Formula	Space group	Theory	Result
Cu₂Zn₃ intermetallic	Fdd2, orthorhombic	r2SCAN meta-GGA	dip position in the reflection spectrum 640 nm; reflectance at the local minimum of the reflection spectrum 66 %
C₁₂H₈Br₂CuN₂O₅	P-1, triclinic	r2SCAN+rVV10 shifted to the HSE06 gap	long-wavelength index of refraction 1.76; ion-clamped dielectric constant 3.10; refractive index at 589 nm 1.79; long-wavelength Δn 0.300; birefringence at 589 nm 0.323; Abbe number 32
barium iron platinum oxide (Ba₄Fe₂PtO₁₀)	Cmce, orthorhombic	r2SCAN+U	convex hull distance ΔE_hull 0.0 meV/atom; mass per unit volume 6.77 g/cm³; formation enthalpy with spin-orbit coupling -2.216 eV per atom
rock salt terbium monoselenide	-	r2SCAN meta-GGA	small-sphere absorption in water over the 400–700 nm range 56 μm²/μm³; small-sphere absorption in water over the 700–1350 nm range 3.5 μm²/μm³